Relaxed structures from a DFT study of interstitial O near the interface of amorphous HfO2 on amorphous In2O3

They can include metastable forms and reference structures, such as a clean host or a free molecule. Learned potentials proposed many of the starting structures, and made any amorphous part.

A periodic cell (Hf40In52O159, charge -2), relaxed in r2SCAN:
251
Lattice="11 0 0 0 11 0 0 0 26.2338" pbc="T T T"
O 10.903 9.505 0.018
O 9.532 7.161 0.248
Hf 7.716 8.175 0.203
O 5.907 9.505 0.163
Hf 5.475 5.583 0.295
O 0.005 4.604 0.393
In 9.855 0.257 0.629
O 1.079 0.861 0.555
O 3.833 6.586 0.606
O 7.751 0.865 0.725
In 1.772 5.775 0.742
O 2.727 3.73 0.984
O 2.839 9.719 1.112
In 5.742 0.38 1.352
In 0.771 2.939 1.394
O 3.796 1.325 1.577
O 6.447 7.278 1.647
In 4.408 8.4 1.593
O 8.673 9.348 1.657
O 9.895 2.024 1.867
In 10.713 8.398 1.947
In 7.928 2.952 2.038
O 5.588 4.657 2.054
O 1.515 7.373 2.176
In 2.142 0.193 2.454
O 6.123 2.026 2.621
In 4.197 3.133 2.681
O 1.036 4.846 2.857
O 8.272 4.867 2.876
O 5.51 9.995 2.978
O 0.209 10.247 3.075
O 1.374 2.013 3.256
In 7.444 9.22 3.304
In 6.499 5.995 3.436
O 4.282 7.501 3.534
In 10.151 5.374 3.596
O 10.007 7.483 3.736
In 10.268 1.499 3.896
In 2.366 6.525 3.88
O 8.247 2.169 4.096
O 3.493 4.598 4.141
O 7.169 7.635 4.514
O 2.689 10.631 4.488
In 6.346 1.097 4.606
O 4.347 2.139 4.612
O 10.456 3.49 4.695
In 1.594 3.657 4.651
O 7.918 10.575 4.776
In 4.263 9.119 4.94
In 0.84 9.701 5.086
O 6.461 5.09 5.381
O 2.261 8.126 5.372
In 8.335 3.654 5.609
O 1.306 5.629 5.596
In 8.971 7.554 5.649
O 10.677 0.527 5.659
O 9.286 5.536 5.689
In 4.795 3.853 5.802
O 5.134 10.827 5.953
In 3.271 0.937 6.152
O 6.693 2.501 6.233
O 1.821 2.551 6.4
O 10.363 8.951 6.428
In 8.95 10.589 6.585
O 4.676 8.137 6.781
In 10.827 5.004 7.064
In 6.055 6.479 7.123
In 2.693 6.829 7.081
O 4.242 5.374 7.16
O 7.648 7.989 7.22
O 4.231 2.501 7.406
O 9.701 3.155 7.387
In 0.343 1.566 7.516
O 1.88 10.875 7.554
O 7.398 10.907 7.925
In 6.031 1.547 7.951
O 1.671 5.05 8.166
In 5.821 9.411 8.179
O 10.083 0.114 8.341
O 10.197 6.552 8.324
O 7.399 5.208 8.514
In 0.297 9.257 8.55
In 2.93 3.514 8.647
O 1.742 7.779 8.65
O 4.681 0.163 8.803
In 8.31 7.162 9.099
O 5.944 7.486 9.122
O 1.459 2.094 9.336
In 8.734 3.499 9.313
O 6.824 2.57 9.531
In 2.633 0.172 9.644
O 9.536 8.878 9.67
In 0.808 6.07 9.758
O 10.485 4.361 9.928
In 8.591 10.813 9.945
O 4.141 4.208 10.114
In 6.119 4.595 10.098
O 6.69 9.873 10.307
O 1.073 10.028 10.476
O 9.351 1.752 10.674
O 3.92 9.659 10.848
In 5.276 0.305 10.972
In 0.318 2.841 11.069
In 5.356 7.973 11.091
O 3.521 1.413 11.184
O 3.375 7.056 11.167
O 8.028 7.247 11.173
O 7.856 4.251 11.337
O 1.659 4.58 11.528
O 0.517 7.143 11.486
In 2.175 8.641 11.634
O 5.74 5.905 11.745
In 9.754 8.257 11.771
In 3.677 5.211 11.955
O 8.928 10.208 12.064
O 6.658 0.917 12.369
In 8.116 2.469 12.353
O 0.924 1.552 12.724
In 7.686 5.879 12.708
O 10.229 3.655 12.878
In 0.236 5.477 12.92
In 2.996 2.193 13.028
O 5.778 8.639 13.13
In 10.48 0.018 13.177
O 4.45 3.621 13.161
O 9.537 6.784 13.428
O 0.127 9.072 13.359
In 7.217 10.126 13.353
O 3.022 8.885 13.566
O 9.204 1.526 13.959
O 7.125 3.351 14.114
O 1.613 3.861 14.236
O 4.032 6.004 14.213
O 3.616 0.908 14.548
Hf 0.085 2.628 14.571
O 6.815 5.913 14.599
O 0.789 6.381 14.742
Hf 4.477 8.021 14.695
In 2.165 10.332 14.749
Hf 5.401 4.281 14.812
O 8.636 9.158 14.781
O 0.466 0.519 15.102
Hf 10.433 7.984 15.076
O 6.872 0.325 15.162
Hf 2.428 5.46 15.523
Hf 7.918 2.19 15.595
O 9.648 3.614 15.634
O 6.104 8.348 15.842
O 1.164 8.781 15.759
O 3.587 3.806 15.951
O 3.804 9.719 16.067
Hf 4.877 0.569 16.167
O 5.888 2.577 16.268
O 9.261 6.517 16.301
O 3.315 7.146 16.334
Hf 7.16 6.815 16.425
Hf 8.077 10.076 16.527
O 9.12 0.837 16.577
O 0.868 2.418 16.604
O 5.694 5.347 16.711
O 10.069 9.464 16.949
Hf 9.396 4.715 17.282
Hf 0.075 0.705 17.36
O 1.731 5.033 17.375
Hf 2.284 8.51 17.385
O 8.024 3.219 17.467
O 6.198 10.659 17.466
O 3.652 1.143 17.614
Hf 2.554 3.091 17.64
O 7.844 8.354 17.761
O 1.536 10.394 17.891
Hf 6.228 3.97 17.996
O 7.649 5.599 18.243
O 0.664 7.48 18.166
O 4.392 3.411 18.561
O 10.604 4.43 18.795
Hf 9.925 8.602 18.797
O 8.439 10.384 18.819
O 10.093 1.517 19.023
O 1.506 1.647 18.962
Hf 6.547 9.654 19.128
O 3.185 9.011 19.226
Hf 2.919 0.13 19.374
Hf 1.206 5.808 19.376
O 5.836 7.812 19.396
O 2.124 3.873 19.639
O 3.153 6.238 19.588
O 9.086 7.147 19.891
O 4.964 10.724 19.906
Hf 0.246 2.899 20.118
O 6.133 4.452 20.081
Hf 7.159 6.378 20.205
O 10.492 9.86 20.245
Hf 8.943 0.581 20.414
Hf 4.088 3.646 20.524
Hf 4.031 7.63 20.542
O 7.208 1.778 20.581
O 0.54 7.388 20.691
O 3.658 1.685 20.799
O 7.178 10.219 21.058
O 0.294 4.895 21.191
O 1.932 10.722 21.215
O 9.59 2.467 21.32
O 8.431 5.113 21.297
Hf 5.631 0.755 21.54
O 5.5 6.622 21.545
Hf 0.86 9.072 21.748
Hf 7.452 3.463 21.821
Hf 9.906 6.514 21.842
O 1.093 2.451 21.993
O 3.209 4.712 21.975
O 7.823 7.584 21.966
O 5.382 2.83 22.145
O 2.8 8.015 22.085
O 9.339 0.103 22.358
O 10.027 8.508 22.644
O 4.264 10.9 22.719
Hf 2.491 1.048 22.819
Hf 8.056 9.542 22.87
Hf 1.325 4.435 23.028
O 6.483 4.749 23.209
Hf 10.249 1.768 23.269
O 0.606 6.423 23.262
Hf 6.569 6.764 23.397
O 6.797 0.291 23.499
O 8.225 2.726 23.48
Hf 4.453 4.399 23.616
O 6.182 8.797 23.617
O 0.83 0.571 23.808
O 3.003 2.815 23.81
O 1.171 9.005 23.841
O 9.139 6.28 23.879
O 10.752 3.64 24.002
O 4.635 6.416 24.071
Hf 2.653 7.292 24.062
O 2.538 5.224 24.469
Hf 5.063 10.282 24.537
Hf 10.486 7.861 24.701
O 8.602 9.014 24.788
O 3.162 0.433 24.863
O 3.544 8.92 24.899
O 9.39 1.091 25
Hf 7.466 1.757 25.099
In 9.411 4.772 25.332
O 4.971 3.916 25.521
O 6.919 6.547 25.456
O 5.503 1.155 25.551
O 1.292 7.351 25.639
Hf 1.82 10.087 25.572
In 3.55 2.262 25.872
O 7.897 3.552 26.148

A periodic cell (Hf40In52O159, net moment 2 μB), relaxed in r2SCAN:
251
Lattice="11 0 0 0 11 0 0 0 26.2338" pbc="T T T"
O 10.896 9.496 0.01
Hf 7.724 8.149 0.209
O 5.846 9.493 0.236
Hf 5.498 5.534 0.276
O 9.527 7.168 0.274
O 10.968 4.583 0.412
O 1.078 0.85 0.548
O 3.825 6.509 0.534
In 9.841 0.237 0.619
O 7.74 0.864 0.729
In 1.761 5.726 0.67
O 2.715 3.703 0.978
O 2.799 9.71 1.109
In 5.732 0.374 1.367
In 0.767 2.911 1.379
In 4.327 8.335 1.434
O 3.787 1.304 1.578
O 6.45 7.252 1.633
O 8.664 9.354 1.664
O 9.911 1.994 1.86
In 10.711 8.378 1.915
In 7.943 2.89 2.013
O 5.557 4.659 2.056
O 1.498 7.325 2.115
In 2.133 0.183 2.446
O 6.106 2.061 2.602
In 4.188 3.11 2.675
O 1.032 4.821 2.872
O 8.259 4.762 2.983
O 0.195 10.243 3.081
O 5.609 10.199 3.193
O 1.379 1.999 3.265
In 7.464 9.21 3.321
In 6.505 5.966 3.404
O 4.24 7.549 3.413
In 10.153 5.373 3.58
O 10.006 7.486 3.729
In 2.354 6.501 3.816
In 10.295 1.444 3.886
O 8.26 2.032 4.055
O 3.493 4.561 4.155
In 6.339 1.002 4.538
O 7.145 7.6 4.489
O 2.68 10.622 4.501
O 4.359 2.054 4.623
In 1.573 3.645 4.649
O 10.434 3.455 4.71
In 4.226 9.104 4.849
O 7.889 10.475 4.907
In 0.809 9.664 5.068
O 2.234 8.101 5.305
O 6.426 5.051 5.366
In 8.333 3.62 5.481
O 1.286 5.623 5.576
In 8.953 7.561 5.629
O 10.711 0.524 5.69
O 9.249 5.532 5.655
In 4.789 3.796 5.782
O 5.101 10.737 6.113
In 3.234 0.923 6.153
O 6.728 2.442 6.174
O 1.841 2.589 6.431
O 10.346 8.943 6.458
In 8.972 10.609 6.641
O 4.62 8.003 6.66
In 10.77 5.02 7.028
In 6.043 6.424 7.048
In 2.647 6.785 7.012
O 4.218 5.296 7.221
O 7.576 7.935 7.162
O 4.256 2.455 7.402
O 9.655 3.182 7.434
In 0.354 1.616 7.537
O 1.905 10.897 7.601
In 6.067 1.503 7.862
In 5.687 9.466 7.871
O 1.602 5.052 8.147
O 7.409 10.842 8.059
O 10.076 6.514 8.336
O 10.11 0.167 8.363
In 2.951 3.58 8.555
O 7.274 5.261 8.572
O 1.685 7.76 8.566
In 0.309 9.293 8.554
O 4.738 0.183 8.923
In 8.228 7.264 9.091
O 5.982 7.867 9.172
In 8.724 3.606 9.349
O 1.518 2.128 9.355
O 6.662 2.5 9.605
In 2.648 0.181 9.668
In 0.745 6.113 9.712
O 9.497 8.932 9.655
O 10.48 4.414 10.03
In 8.685 10.915 9.988
In 6.032 4.589 10.126
O 4.074 4.11 10.185
O 1.065 10.042 10.469
O 9.344 1.882 10.636
In 5.46 1.041 10.816
O 3.807 9.58 10.84
O 6.743 10.351 10.866
In 0.39 2.869 11.07
O 3.33 7.184 11.139
In 5.354 8.064 11.142
O 7.901 7.42 11.184
O 3.509 1.256 11.337
O 7.81 4.34 11.317
O 0.447 7.164 11.442
O 1.661 4.666 11.566
O 5.665 5.971 11.687
In 9.715 8.305 11.772
In 2.014 8.663 11.787
In 3.641 5.287 11.988
O 9.031 10.294 12.069
O 6.775 1.124 12.424
In 8.329 2.657 12.433
O 0.927 1.571 12.738
In 7.602 6.009 12.69
O 10.246 3.673 12.893
In 0.186 5.522 12.896
In 2.979 2.24 13.127
O 4.494 3.624 13.112
O 5.819 8.623 13.144
O 0.222 9.047 13.313
In 7.218 10.167 13.25
In 10.521 10.994 13.289
O 9.496 6.816 13.388
O 3.085 8.904 13.59
O 9.266 1.543 14.004
O 7.16 3.347 14.143
O 1.651 3.833 14.228
O 4.004 6.008 14.17
O 3.648 0.924 14.586
Hf 0.114 2.627 14.612
O 6.75 5.928 14.571
O 0.772 6.359 14.729
Hf 4.517 8.023 14.727
O 8.722 9.231 14.675
Hf 5.411 4.259 14.812
In 2.235 10.338 14.808
O 6.89 0.304 15.113
O 0.523 0.516 15.137
Hf 10.444 7.989 15.102
Hf 2.432 5.458 15.517
Hf 7.945 2.153 15.623
O 9.662 3.604 15.646
O 1.201 8.763 15.744
O 6.199 8.373 15.808
O 3.607 3.807 15.931
O 3.863 9.696 16.09
Hf 4.917 0.57 16.19
O 5.909 2.552 16.272
O 9.241 6.492 16.262
O 3.35 7.13 16.331
Hf 7.17 6.789 16.438
Hf 8.082 10.015 16.474
O 9.144 0.776 16.577
O 0.878 2.429 16.616
O 5.719 5.316 16.705
O 10.044 9.319 16.884
Hf 9.402 4.703 17.293
Hf 0.101 0.722 17.388
O 1.751 5.023 17.366
Hf 2.29 8.479 17.399
O 8.049 3.189 17.483
O 6.255 10.67 17.457
O 3.659 1.131 17.615
Hf 2.577 3.087 17.649
O 7.829 8.323 17.759
O 1.528 10.371 17.878
Hf 6.253 3.947 18.007
O 7.664 5.579 18.246
O 0.674 7.452 18.151
O 4.41 3.4 18.555
O 10.621 4.42 18.79
Hf 9.928 8.582 18.801
O 8.488 10.337 18.808
O 10.093 1.517 19.025
O 1.509 1.634 18.951
Hf 6.575 9.639 19.117
O 3.183 9.003 19.222
Hf 2.931 0.114 19.375
Hf 1.218 5.794 19.378
O 5.842 7.805 19.393
O 2.14 3.857 19.633
O 3.161 6.237 19.573
O 9.085 7.143 19.893
O 4.979 10.705 19.889
Hf 0.251 2.89 20.125
O 6.145 4.437 20.082
Hf 7.16 6.368 20.213
O 10.515 9.851 20.239
Hf 8.953 0.558 20.412
Hf 4.102 3.63 20.523
Hf 4.038 7.623 20.538
O 7.219 1.76 20.576
O 0.539 7.374 20.674
O 3.67 1.667 20.788
O 7.195 10.203 21.047
O 0.301 4.875 21.185
O 1.942 10.708 21.211
O 9.596 2.448 21.325
O 8.441 5.1 21.294
Hf 5.639 0.739 21.526
O 5.501 6.608 21.537
Hf 0.865 9.057 21.738
Hf 7.464 3.448 21.819
Hf 9.916 6.497 21.839
O 1.101 2.429 21.988
O 3.216 4.697 21.969
O 7.821 7.567 21.974
O 5.39 2.814 22.138
O 2.804 8.007 22.079
O 9.346 0.083 22.357
O 10.029 8.491 22.64
O 4.273 10.881 22.714
Hf 2.496 1.032 22.81
Hf 8.06 9.526 22.872
Hf 1.335 4.416 23.02
O 6.488 4.736 23.205
O 0.625 6.409 23.239
Hf 10.253 1.745 23.269
Hf 6.556 6.754 23.393
O 6.8 0.282 23.494
O 8.237 2.73 23.49
Hf 4.459 4.378 23.605
O 6.184 8.787 23.64
O 0.839 0.553 23.816
O 3.007 2.799 23.8
O 1.171 8.992 23.832
O 9.167 6.261 23.888
O 10.773 3.613 24.004
O 4.627 6.396 24.049
Hf 2.651 7.276 24.051
O 2.532 5.204 24.477
Hf 5.054 10.277 24.529
Hf 10.483 7.844 24.693
O 8.598 8.999 24.792
O 3.167 0.418 24.851
O 3.54 8.899 24.923
O 9.379 1.073 24.996
Hf 7.456 1.74 25.086
In 9.408 4.715 25.297
O 6.922 6.534 25.445
O 4.978 3.877 25.509
Hf 1.798 10.093 25.544
O 5.502 1.127 25.552
O 1.276 7.329 25.619
In 3.548 2.242 25.863
O 7.877 3.547 26.15

A periodic cell (Hf40In52O159, charge +2), relaxed in HSE06:
251
Lattice="11 0 0 0 11 0 0 0 26.2338" pbc="T T T"
O 10.889 9.498 0.043
Hf 5.525 5.536 0.321
O 9.517 7.176 0.323
Hf 7.72 8.121 0.252
O 5.791 9.472 0.305
O 10.95 4.546 0.497
O 3.822 6.469 0.542
In 9.81 0.215 0.625
O 1.061 0.854 0.559
O 7.735 0.839 0.738
In 1.755 5.686 0.682
O 2.704 3.681 0.994
O 2.747 9.749 1.11
In 5.729 0.367 1.393
In 0.773 2.854 1.362
In 4.21 8.328 1.358
O 3.798 1.314 1.611
O 6.486 7.162 1.633
O 8.66 9.337 1.714
O 9.919 1.941 1.89
In 10.736 8.375 1.923
In 7.972 2.855 2.021
O 5.578 4.64 2.095
O 1.523 7.326 2.083
In 2.128 0.191 2.458
O 6.138 2.051 2.619
In 4.216 3.11 2.694
O 1.104 4.869 2.933
O 8.318 4.713 3.007
O 0.227 10.216 3.129
O 1.385 2.002 3.277
In 7.451 9.231 3.348
O 5.641 10.256 3.269
In 6.606 5.923 3.394
O 4.189 7.64 3.357
In 10.198 5.33 3.567
In 2.368 6.526 3.79
O 10.131 7.433 3.75
In 10.319 1.444 3.908
O 8.293 2.031 4.094
O 3.539 4.557 4.198
O 7.243 7.568 4.447
In 6.381 1.017 4.538
O 2.689 10.624 4.519
O 4.389 2.057 4.644
O 10.481 3.453 4.709
In 1.619 3.648 4.65
In 4.241 9.132 4.816
O 7.898 10.458 4.947
In 0.845 9.664 5.092
O 2.26 8.084 5.349
O 6.493 5.042 5.374
In 8.387 3.615 5.499
O 1.38 5.597 5.648
In 9.052 7.545 5.562
O 10.696 0.51 5.708
O 9.329 5.519 5.712
In 4.864 3.776 5.79
In 3.224 0.949 6.118
O 6.745 2.447 6.191
O 5.089 10.745 6.154
O 1.832 2.622 6.469
O 10.432 8.931 6.524
O 4.707 7.949 6.555
In 8.982 10.566 6.658
In 2.794 6.69 6.92
In 6.154 6.418 7.026
In 10.849 5.032 7.064
O 7.75 7.856 7.133
O 4.33 5.25 7.261
O 4.24 2.412 7.42
O 9.708 3.199 7.438
In 0.317 1.614 7.515
O 1.866 10.919 7.562
In 6.027 1.405 7.796
In 5.687 9.413 7.83
O 7.394 10.784 8.047
O 1.693 5.182 8.232
O 10.077 0.156 8.396
O 10.325 6.601 8.41
In 2.951 3.59 8.521
O 7.376 5.211 8.599
In 0.276 9.324 8.577
O 2.054 7.883 8.657
O 4.709 0.046 8.93
In 8.365 7.19 9.037
O 6.044 7.728 8.995
O 3.175 8.537 9.241
In 8.661 3.473 9.327
O 1.502 2.168 9.357
In 2.652 0.314 9.534
O 6.641 2.466 9.502
O 9.537 8.894 9.738
In 0.7 5.902 9.893
O 10.422 4.274 10.012
In 8.617 10.825 10.032
In 5.995 4.593 10.057
O 4.051 4.06 10.199
O 1.207 10.066 10.36
O 3.396 8.037 10.543
In 5.596 0.924 10.743
O 9.259 1.813 10.653
O 6.664 10.106 10.758
In 5.782 8.124 11.004
In 0.296 2.754 11.115
O 7.874 7.291 11.133
O 3.625 0.985 11.277
O 7.661 4.292 11.355
O 1.65 4.815 11.549
O 5.481 6.063 11.537
O 0.444 7.194 11.459
In 9.616 8.253 11.859
In 1.779 8.784 11.871
In 3.644 5.173 12.033
O 8.911 10.243 12.139
O 6.647 1.267 12.45
In 8.243 2.625 12.463
In 7.523 5.913 12.707
O 1.09 1.683 12.758
O 10.205 3.642 12.851
In 3.14 2.035 12.977
In 0.172 5.479 13.025
O 5.731 8.694 13.021
O 4.458 3.583 13.155
In 7.003 10.327 13.152
O 0.141 9.014 13.321
O 9.416 6.725 13.367
O 3.058 9.036 13.437
In 10.099 10.734 13.783
O 9.256 1.575 14.024
O 3.717 6.147 13.959
O 1.504 4.029 14.243
O 7.232 3.391 14.263
O 6.471 5.934 14.468
O 3.689 0.894 14.583
Hf 0.162 2.608 14.557
Hf 4.472 8.03 14.614
O 8.799 9.265 14.704
O 0.688 6.391 14.841
In 2.215 10.375 14.782
Hf 5.426 4.133 14.874
O 6.917 0.262 15.122
O 0.512 0.513 15.132
Hf 10.41 7.92 15.234
Hf 2.402 5.466 15.507
O 6.183 8.353 15.604
Hf 7.978 2.109 15.677
O 9.702 3.519 15.706
O 1.166 8.834 15.742
O 3.587 3.819 15.902
O 3.833 9.677 16.031
Hf 4.925 0.54 16.218
O 9.085 6.409 16.196
O 5.907 2.498 16.284
O 3.38 7.143 16.263
Hf 7.066 6.775 16.42
Hf 8.052 9.939 16.533
O 9.195 0.669 16.58
O 0.975 2.416 16.558
O 5.73 5.225 16.697
O 9.915 9.01 16.973
Hf 9.36 4.675 17.297
Hf 0.144 0.803 17.431
O 1.8 5.021 17.387
Hf 2.338 8.511 17.351
O 8.045 3.139 17.521
O 6.273 10.697 17.487
O 3.633 1.079 17.611
Hf 2.599 3.096 17.655
O 7.508 8.297 17.699
O 1.418 10.333 17.959
Hf 6.272 3.914 18.068
O 0.768 7.423 18.107
O 7.629 5.557 18.269
O 4.426 3.354 18.57
O 10.629 4.428 18.755
O 8.532 10.22 18.838
O 1.509 1.656 18.944
O 10.083 1.534 19.031
Hf 10.134 8.572 18.975
Hf 6.576 9.623 19.148
O 3.209 9.014 19.175
Hf 1.25 5.785 19.347
Hf 2.929 0.11 19.411
O 5.812 7.828 19.494
O 2.15 3.858 19.637
O 3.168 6.243 19.604
O 9.025 7.226 19.891
O 4.976 10.705 19.92
Hf 0.242 2.913 20.137
O 6.128 4.438 20.107
Hf 7.138 6.38 20.244
Hf 8.961 0.538 20.436
O 10.55 9.949 20.356
Hf 4.103 3.625 20.542
O 7.226 1.77 20.606
O 0.449 7.479 20.578
Hf 4.017 7.644 20.563
O 3.664 1.661 20.809
O 7.207 10.213 21.067
O 0.296 4.905 21.152
O 1.973 10.697 21.24
O 9.616 2.43 21.34
O 8.442 5.111 21.292
Hf 5.653 0.74 21.549
O 5.463 6.601 21.556
Hf 7.452 3.465 21.849
Hf 0.873 9.078 21.814
Hf 9.902 6.517 21.857
O 1.109 2.451 21.99
O 3.213 4.683 21.979
O 7.809 7.543 22.029
O 5.389 2.816 22.148
O 2.765 8.038 22.089
O 9.309 0.1 22.397
O 10.011 8.492 22.672
O 4.279 10.903 22.745
Hf 2.518 1.062 22.816
Hf 8.047 9.531 22.912
Hf 1.336 4.434 22.998
O 0.687 6.454 23.137
O 6.469 4.757 23.211
Hf 10.256 1.749 23.281
Hf 6.47 6.782 23.405
O 6.792 0.287 23.529
O 8.242 2.741 23.51
Hf 4.441 4.384 23.629
O 6.157 8.814 23.651
O 0.851 0.547 23.803
O 3.028 2.802 23.822
O 9.28 6.228 23.936
O 1.141 8.988 23.892
O 10.798 3.613 24.018
O 4.569 6.413 24.045
Hf 2.604 7.272 24.069
O 2.51 5.194 24.471
Hf 5.03 10.287 24.558
Hf 10.457 7.843 24.73
O 8.575 8.985 24.826
O 3.169 0.448 24.871
O 9.389 1.085 25.017
O 3.496 8.912 24.961
Hf 7.462 1.733 25.099
In 9.444 4.669 25.32
O 6.901 6.547 25.432
O 4.991 3.891 25.529
Hf 1.769 10.156 25.541
O 5.507 1.119 25.589
O 1.217 7.232 25.614
In 3.585 2.257 25.883
O 7.906 3.53 26.18

A periodic cell (Hf40In52O159, charge +2), relaxed in HSE06:
251
Lattice="11 0 0 0 11 0 0 0 26.2338" pbc="T T T"
O 10.891 9.514 0.045
Hf 5.575 5.528 0.341
O 9.526 7.177 0.307
Hf 7.733 8.126 0.254
O 5.789 9.473 0.315
O 10.962 4.566 0.512
O 3.863 6.453 0.531
In 9.812 0.233 0.624
O 1.064 0.877 0.561
O 7.741 0.858 0.739
In 1.782 5.691 0.653
O 2.718 3.69 0.994
O 2.733 9.775 1.099
In 4.17 8.335 1.309
In 5.741 0.371 1.403
In 0.786 2.874 1.376
O 3.813 1.327 1.617
O 6.556 7.126 1.629
O 8.682 9.353 1.707
O 9.931 1.953 1.895
In 10.771 8.394 1.925
In 7.983 2.865 2.033
O 5.61 4.633 2.115
O 1.559 7.336 2.057
In 2.139 0.213 2.458
O 6.157 2.051 2.63
In 4.233 3.122 2.704
O 1.141 4.882 2.936
O 8.349 4.717 3.016
O 0.259 10.224 3.152
O 1.404 2.022 3.29
O 4.218 7.666 3.31
O 5.687 10.271 3.285
In 6.647 5.931 3.4
In 7.497 9.244 3.355
In 10.23 5.332 3.552
O 10.133 7.424 3.718
In 2.407 6.544 3.771
In 10.34 1.456 3.912
O 8.319 2.042 4.105
O 3.565 4.588 4.203
O 7.271 7.583 4.458
O 2.747 10.658 4.498
In 6.418 1.032 4.55
O 4.411 2.097 4.645
O 10.504 3.473 4.699
In 1.643 3.679 4.668
In 4.293 9.165 4.768
O 7.952 10.461 4.955
In 0.915 9.714 5.128
O 2.315 8.113 5.318
O 6.543 5.058 5.373
In 8.435 3.627 5.518
In 9.09 7.553 5.549
O 10.719 0.524 5.712
O 1.41 5.635 5.653
In 4.902 3.808 5.793
O 9.376 5.536 5.762
In 3.264 0.992 6.105
O 5.16 10.814 6.142
O 6.776 2.477 6.195
O 1.838 2.684 6.507
O 4.796 7.996 6.484
O 10.479 8.917 6.505
In 9.022 10.556 6.672
In 2.858 6.723 6.884
In 6.198 6.448 6.997
In 10.901 5.067 7.097
O 4.378 5.295 7.243
O 7.811 7.861 7.153
O 4.27 2.45 7.417
O 9.737 3.206 7.439
In 0.341 1.583 7.524
O 1.935 10.977 7.473
In 6.035 1.398 7.765
In 5.72 9.425 7.804
O 7.421 10.795 8.055
O 1.716 5.214 8.245
O 10.133 0.072 8.405
In 2.924 3.57 8.508
O 10.434 6.746 8.46
O 2.367 8.092 8.505
O 7.404 5.217 8.605
In 0.204 9.085 8.6
O 4.697 0.014 8.895
O 6.022 7.727 8.972
In 8.359 7.175 9.065
In 8.658 3.459 9.31
O 1.494 2.136 9.37
In 2.624 0.241 9.482
O 6.636 2.457 9.482
O 2.802 7.297 9.632
O 9.471 8.881 9.797
In 0.735 5.873 9.947
O 10.425 4.278 9.975
In 5.979 4.575 10.027
In 8.621 10.823 10.027
O 4.033 4.031 10.193
O 1.206 9.948 10.28
O 9.258 1.808 10.639
O 3.373 8.078 10.643
In 5.572 0.899 10.698
O 6.65 10.092 10.75
In 5.759 8.108 10.987
In 0.287 2.754 11.111
O 7.84 7.269 11.148
O 3.598 0.911 11.241
O 7.649 4.275 11.333
O 5.468 6.038 11.515
O 0.403 7.186 11.491
O 1.642 4.796 11.584
In 9.564 8.246 11.903
In 1.726 8.784 11.911
In 3.641 5.16 12.036
O 8.873 10.251 12.161
O 6.598 1.275 12.42
In 8.215 2.611 12.447
In 7.502 5.877 12.704
O 1.097 1.699 12.76
O 10.187 3.638 12.829
In 3.157 1.99 12.927
O 5.688 8.695 13.004
In 0.142 5.48 13.052
In 6.947 10.338 13.13
O 4.432 3.566 13.156
O 0.1 9.024 13.336
O 9.382 6.708 13.386
O 3.026 9.06 13.455
In 10.048 10.734 13.817
O 9.232 1.589 14.017
O 3.727 6.131 13.974
O 7.202 3.393 14.243
O 1.45 4.062 14.271
O 6.468 5.93 14.469
O 3.685 0.9 14.574
Hf 0.143 2.613 14.553
Hf 4.441 8.037 14.611
O 8.775 9.248 14.725
O 0.687 6.429 14.842
In 2.197 10.402 14.8
Hf 5.396 4.144 14.871
O 6.899 0.269 15.109
O 0.485 0.524 15.133
Hf 10.396 7.932 15.261
Hf 2.384 5.478 15.515
O 6.146 8.354 15.597
Hf 7.956 2.128 15.668
O 9.678 3.533 15.697
O 1.147 8.862 15.754
O 3.563 3.827 15.904
O 3.813 9.696 16.045
Hf 4.908 0.552 16.219
O 9.08 6.425 16.211
O 5.887 2.513 16.278
O 3.353 7.161 16.261
Hf 7.05 6.788 16.411
Hf 8.035 9.958 16.536
O 9.176 0.688 16.572
O 0.954 2.423 16.56
O 5.707 5.242 16.695
O 9.906 9.044 16.986
Hf 9.345 4.684 17.297
Hf 0.123 0.816 17.437
O 1.779 5.032 17.391
Hf 2.324 8.532 17.355
O 8.024 3.153 17.515
O 6.261 10.718 17.486
O 3.614 1.096 17.609
Hf 2.58 3.107 17.658
O 7.489 8.316 17.688
O 1.402 10.351 17.97
Hf 6.252 3.931 18.064
O 0.751 7.437 18.102
O 7.613 5.571 18.263
O 4.409 3.369 18.571
O 10.612 4.442 18.758
O 8.517 10.239 18.841
O 1.493 1.673 18.949
O 10.065 1.554 19.032
Hf 10.127 8.591 18.98
Hf 6.563 9.644 19.149
O 3.199 9.036 19.178
Hf 1.235 5.801 19.346
Hf 2.916 0.131 19.415
O 5.802 7.849 19.487
O 2.136 3.875 19.64
O 3.154 6.261 19.596
O 9.013 7.245 19.887
O 4.967 10.729 19.919
Hf 0.229 2.932 20.141
O 6.116 4.453 20.103
Hf 7.129 6.396 20.237
Hf 8.948 0.557 20.441
O 10.54 9.971 20.357
Hf 4.091 3.645 20.544
O 7.217 1.79 20.61
O 0.438 7.498 20.573
Hf 4.008 7.66 20.555
O 3.652 1.682 20.814
O 7.197 10.233 21.07
O 0.284 4.923 21.155
O 1.961 10.722 21.243
O 9.606 2.448 21.344
O 8.431 5.13 21.287
O 5.456 6.617 21.539
Hf 5.644 0.76 21.551
Hf 0.865 9.098 21.809
Hf 7.441 3.486 21.852
Hf 9.892 6.535 21.857
O 1.099 2.472 21.996
O 3.202 4.702 21.981
O 7.801 7.561 22.029
O 2.758 8.065 22.078
O 5.378 2.837 22.15
O 9.304 0.12 22.401
O 10.007 8.509 22.668
O 4.273 10.92 22.748
Hf 2.513 1.084 22.819
Hf 8.043 9.55 22.915
Hf 1.328 4.453 23.002
O 0.693 6.478 23.129
O 6.458 4.781 23.208
Hf 10.249 1.774 23.285
Hf 6.45 6.808 23.394
O 6.787 0.309 23.534
O 8.233 2.763 23.512
Hf 4.433 4.405 23.633
O 6.151 8.839 23.648
O 0.847 0.574 23.814
O 3.022 2.823 23.825
O 9.292 6.241 23.931
O 1.138 9.015 23.885
O 10.792 3.636 24.026
O 4.545 6.442 24.003
Hf 2.598 7.295 24.055
O 2.5 5.213 24.483
Hf 5.03 10.307 24.56
Hf 10.459 7.86 24.724
O 8.58 9.002 24.824
O 3.172 0.47 24.869
O 9.384 1.111 25.021
O 3.493 8.928 24.968
Hf 7.458 1.759 25.105
In 9.45 4.702 25.34
O 6.893 6.573 25.412
O 5.004 3.904 25.524
Hf 1.761 10.186 25.533
O 5.511 1.129 25.599
O 1.222 7.254 25.608
In 3.595 2.271 25.888
O 7.9 3.565 26.192
